Simulation summary

a-InGaZnO4 at a low density of 5.24 g/cm³, O atom (bonded to 1 Ga and 2 Zn; 3.06 Å from the defect) at interstitial H (charge -1; as H on metal; nearest metals Ga at 1.6 Å, Zn at 3.1 Å, Zn at 3.2 Å, Ga at 3.2 Å and Zn at 3.3 Å) | HSE06 on r2SCAN geometries (remark: such values missed their lab check; a learned potential made the glass; usually not the lowest form at this charge) | ¹⁷O NMR quadrupolar coupling parameter C_Q: 5.85 MHz